Computed values

HSE06 on r2SCAN geometries gives the O atom (of those within 4 Å) whose 1s level changes most at an O vacancy (charge +2) in low-density amorphous InGaZnO$_{4}$ (4.75 g/cm³) (remark: such values missed their lab check; a learned potential made the glass; some sites aren't minima in HSE06; some sites include a lasting rearrangement of the glass) a mean magnitude of the ¹⁷O quadrupolar coupling constant C_Q over 36 sites of 4.63 MHz, a min abs(C_Q) of ¹⁷O over 36 sites of 1.72 MHz, a greatest magnitude of C_Q = e²qQ/h for ¹⁷O among 36 sites of 6.92 MHz, a 1σ scatter of absolute ¹⁷O C_Q values over 36 sites of 1.60 MHz and a mean absolute nuclear quadrupole coupling constant C_Q of oxygen-17 across the 5 sites bonded to 2 indium and 1 gallium neighbours of 5.51 MHz.